Simulation summary

Within r²SCAN+U, Ca$_{4}$Co$_{7}$CuO$_{24}$Sr$_{4}$ (Cm) is found to have a net magnetization of 0.5 Bohr magnetons per atom.

BrCs$_{2}$I$_{5}$Re (I4mm) was studied in r²SCAN+rVV10, where its VB1–VB2 splitting in the spin channel of the VBM equals 0.02 eV.

Within r²SCAN+rVV10, DyRb$_{3}$Sc$_{2}$Te$_{6}$ (C2/m) is found to have a m*$_{DOS}$ (electrons) of 1.7 m₀, a 300 K effective density of conduction-band states N$_{C}$ of 5.6e+19 cm⁻³, a gap to the next-higher conduction band of 0.11 eV, an effective mass (holes) of 0.48 m₀, a valence band DOS mass of 0.96 m₀ and an effective valence band density of states (300 K) of 2.3e+19 cm⁻³.

Within r2SCAN, AcAgMo$_{2}$O$_{8}$ (P$\bar{3}$m1) is found to have an avg. Bader vol. (Ag) of 19.1 Å³, an avg. Bader vol. (Ac) of 23.7 Å³, an avg. Bader vol. (Mo) of 11.2 Å³ and an avg. Bader vol. (O) of 18.1 Å³.

Within r²SCAN+rVV10, C$_{13}$H$_{14}$FNO$_{7}$S (P2$_{1}$) is found to have a per-atom electron population of the occupied N(2p) states of 3.9, a normalized first moment of the occupied N 2p projected density of states about the VBM of -7.64 eV, a per-atom electron population of the occupied S(3p) states of 1.5, a normalized first moment of the occupied S 3p projected density of states about the VBM of -6.95 eV, a per-atom electron population of the occupied F(2p) states of 5.3 and a normalized first moment of the occupied F 2p projected density of states about the VBM of -5.55 eV.

Within r²SCAN+rVV10, C$_{14}$H$_{28}$N$_{4}$O$_{18}$S$_{2}$V$_{2}$ (P$\bar{1}$) is found to have a vanadium electric field gradient (V$_{zz}$) of 1.62 ×10²¹ V/m², a quadrupole asymmetry parameter for vanadium of 0.71, a V quadrupolar coupling constant C$_{Q}$ (absolute value) of 2.04 MHz, a highest V NQR frequency of 0.413 MHz, a sulfur electric field gradient (V$_{zz}$) of 3.10 ×10²¹ V/m² and a quadrupole asymmetry parameter for sulfur of 0.36.

Within r²SCAN+rVV10, S$_{4}$SbV (C2/m) is found to have an avg. Bader vol. (V) of 9.5 Å³, an avg. Bader vol. (Sb) of 15.2 Å³ and an avg. Bader vol. (S) of 25.5 Å³.

C$_{7}$H$_{13}$N$_{3}$O$_{3}$ (P2$_{1}$) was studied in r²SCAN+rVV10, where its avg. Bader vol. (C) equals 8.1 Å³, its avg. Bader vol. (H) equals 5.5 Å³, its avg. Bader vol. (O) equals 16.7 Å³ and its avg. Bader vol. (N) equals 12.0 Å³.

Within r²SCAN shifted to the HSE06 gap, LiS$_{3}$TlU (Cmcm) is found to have a calculated absorption edge offset above E$_{g}$ of 0.37 eV, an E$_{onset}$ (direct absorption, α = 10/μm) of 3.12 eV, a direct-transition absorption coefficient α(589 nm) of 0.00 per μm and a photovoltaic efficiency limit of a 0.5 μm film from direct optical transitions of 11.2 %.

Sc2Ga2Al (Fdd2) was studied in r2SCAN, where its interband contribution to ε$_{2}$ at 0.5 eV equals 89, its interband contribution to ε$_{2}$ at 0.75 eV equals 49, its interband contribution to ε$_{2}$ at 1 eV equals 33, its interband contribution to ε$_{2}$ at 1.25 eV equals 33, its interband contribution to ε$_{2}$ at 1.5 eV equals 27 and its interband contribution to ε$_{2}$ at 2 eV equals 16.

Within r²SCAN+U, MgO$_{5}$PV (P$\bar{1}$) is found to have a magnetic transition temperature (MFA) of 88 K, a Curie-Weiss temperature θ$_{CW}$ of 88 K, a magnon band width of 47 meV, a spin-wave stiffness of 5.7 meV Å² and an exchange stiffness parameter of 0.05 pJ/m.

Within r2SCAN, Cd2Sn3O8 (C2/m) is found to have a ΔH$_{f}$ of -1.7 eV/atom.

C$_{6}$H$_{3}$F$_{3}$ (C2/c) was studied in r²SCAN+rVV10, where its elastic stiffness C44 equals 0.1 GPa, its elastic stiffness C55 equals 3.0 GPa, its elastic stiffness C66 equals 11.1 GPa, its elastic stiffness C15 equals 3.8 GPa, its elastic stiffness C25 equals 1.4 GPa and its elastic stiffness C35 equals -1.7 GPa.

CaGa2O4 (Fd-3m) was studied in r2SCAN, where its ΔH$_{f}$ equals -2.4 eV/atom.

BaZrP (P4/nmm) was studied in r²SCAN+rVV10, where its barium electric field gradient (V$_{zz}$) equals -7.15 ×10²¹ V/m², its quadrupole asymmetry parameter for barium equals 0.00, its Ba quadrupolar coupling constant C$_{Q}$ (absolute value) equals 40.8 MHz, its highest Ba NQR frequency equals 20.4 MHz, its zirconium electric field gradient (V$_{zz}$) equals 1.69 ×10²¹ V/m² and its quadrupole asymmetry parameter for zirconium equals 0.00.

Within r2SCAN, Cu$_{2}$InY (P6$_{3}$/mmc) is found to have an elastic stiffness C11 of 161 GPa, an elastic stiffness C12 of 66.9 GPa, an elastic stiffness C13 of 59.3 GPa, an elastic stiffness C33 of 137 GPa and an elastic stiffness C44 of 36.4 GPa.

PdRu$_{3}$Y$_{4}$ (P4/mmm) was studied in r2SCAN, where its Bader partial charge averaged over Y sites equals 1.54 e, its Bader partial charge averaged over Ru sites equals -1.59 e and its Bader partial charge averaged over Pd sites equals -1.38 e.

Within r2SCAN, RuSc$_{3}$Zr (C2/m) is found to have an interband contribution to ε$_{2}$ at 0.5 eV of 62, an interband contribution to ε$_{2}$ at 0.75 eV of 48, an interband contribution to ε$_{2}$ at 1 eV of 34, an interband contribution to ε$_{2}$ at 1.25 eV of 29, an interband contribution to ε$_{2}$ at 1.5 eV of 25 and an interband contribution to ε$_{2}$ at 2 eV of 20.

Hf2CoGa (P21/m) was studied in r2SCAN, where its volume equals 17 Å^3/atom.

Within r2SCAN, O$_{6}$PdRuSr (P312) is found to have a strontium electric field gradient (V$_{zz}$) of -3.15 ×10²¹ V/m², a quadrupole asymmetry parameter for strontium of 0.38, a Sr quadrupolar coupling constant C$_{Q}$ (absolute value) of 23.3 MHz, a highest Sr NQR frequency of 3.83 MHz, a ruthenium electric field gradient (V$_{zz}$) of 6.32 ×10²¹ V/m² and a quadrupole asymmetry parameter for ruthenium of 0.75.

Within r²SCAN+rVV10, Cl$_{2}$MnN$_{2}$ (C2/m) is found to have an in-plane electron mass of 4.4 m₀, a m*$_{DOS}$ (electrons) of 13 m₀, a 300 K effective density of conduction-band states N$_{C}$ of 1.2e+21 cm⁻³, an energy separation to the next conduction band of the same spin of 0.00 eV, an effective mass (holes) of 3.8 m₀ and an in-plane effective mass of holes of 2.6 m₀.

Within r²SCAN+rVV10, C$_{16}$H$_{6}$AuCuF$_{10}$N$_{2}$ (P1) is found to have a per-atom electron population of the occupied Cu(3d) states of 9.7, a normalized first moment of the occupied Cu 3d projected density of states about the VBM of -1.23 eV, a per-atom electron population of the occupied Au(5d) states of 9.5, a normalized first moment of the occupied Au 5d projected density of states about the VBM of -2.44 eV, a per-atom electron population of the occupied C(2p) states of 2.5 and a normalized first moment of the occupied C 2p projected density of states about the VBM of -6.06 eV.

Within r2SCAN, Mn$_{2}$Pd$_{9}$Te (P4/mmm) is found to have a μ_0M_s of 0.65 T and a DOS spin polarization at E$_{F}$ of -29 %.

Within GW (G0W0 from r²SCAN), tetragonal ADA (AsH$_{6}$NO$_{4}$) is found to have a calculated minimum vertical gap between the valence and conduction bands of 8.03 eV, a quasiparticle renormalization factor Z at the VBM of 0.80, a renormalisation factor Z at the conduction-band minimum of 0.86, a calculated band-gap energy (incl. SOC) of 7.90 eV and a calculated minimum vertical band gap in the presence of SOC of 8.02 eV.